1. OH-terminated amorphous SiO2 (4.1 OH nm⁻²), band of the Si-O stretch of O bonded to Hf and Si (mixed with the antisymmetric Hf-O stretch of O bonded to Hf and Si; the lower in wavenumber of 2 such; one mode per cell) at the reacting site before the step (O)2HfCl2* + H2O → (O)2HfCl(OH)* + HCl (earlier: HfCl4 binds at O-H and loses Cl as HCl, then the grafted group loses Cl as HCl to another O-H), cell area 1.5 nm²: DFT (PBEsol) (remark: not checked against measurements; one small patch, and a learned potential made the glass) surface-normal component of the infrared intensity per cell 37 km/mol
2. baddeleyite (zirconia), N in an interstitial position (N_i), total magnetic moment 1 μB for q = +4 and 0 μB for q = +3, metastable configuration at q = +3: HISS (remark: one charge is never the lowest (negative U); such values missed their lab check) photon energy of vertical emission on electron capture at charge +4, if radiative 2.83 eV
3. HfO2 in Pca21, N on O's site next to Ta on Hf's site, charge 0, at a 4-fold site of O, C1 symmetry, atom: the defect's N, with 1 Ta, 3 Hf and 4 O as neighbours: r2SCAN meta-GGA highest single-atom vibrational wavenumber with all other atoms frozen 714 cm^-1, Einstein wavenumber along the intermediate principal axis (all other atoms fixed) 626 cm^-1, single-atom vibrational frequency in the softest direction with all other atoms frozen 531 cm^-1
4. single Mo impurity atom in low-density glassy SiO2, charge state +2, EF at midgap, averaged over the lowest-energy site of each cell: HSE06 on r2SCAN geometries (remark: not checked against measurements; the glass is a bond-switching model) solution energy relative to a free Mo atom -0.86 eV